Calculated properties

OsNbO₄ [Pnc2] by DFT-r2SCAN → E(lowest non-FM order) − E(FM) -34 meV per magnetic atom
Mn3O2Te [Ibam] by DFT-r2SCAN → E(lowest non-FM order) − E(FM) -191 meV per magnetic atom